At the DD-PBE0 on HSE06 geometries level, the complex formed by a N dopant on an O site and a N dopant on an O site in alpha-Al₂O₃ (R-3c) (charge -1, spin 1/2, about C1 symmetry, nucleus: Al with 5 O at 1.87 to 1.98 Å and 1 N at 1.99 Å, 4.58 Å from the atom with the most spin) shows an e²qQ/h of ²⁷Al of -2.92 MHz and a spin-up minus spin-down electron count in the atom's Voronoi cell of 0.025 electrons.
According to DD-PBE0 on HSE06 geometries, the complex formed by an Al dopant on a Ga site and F in an interstitial position in GaInO₄Zn (P2/m) (Ga and Zn ordered in rows, charge 0, spin 1/2, about C1 symmetry, nucleus: Al with 1 F at 1.78 Å and 5 O at 1.83 to 2.07 Å, part of the defect, 2.07 Å from the atom with the most spin) has an e²qQ/h of ²⁷Al of -8.46 MHz and a spin-up minus spin-down electron count in the atom's Voronoi cell of -0.003 electrons.
At the DD-PBE0 on HSE06 geometries level, a C dopant on a N site in w-AlN (charge +2, spin 1/2, about Cs symmetry, nucleus: Al with 3 N at 1.84 to 1.89 Å and 1 C at 2.30 Å, 2.3 Å from the atom with the most spin, mean of 2 alike) (remark: this charge is never the stable one; the ground state is unsure) shows an e²qQ/h of ²⁷Al of 16.8 MHz and a spin-up minus spin-down electron count in the atom's Voronoi cell of 0.052 electrons.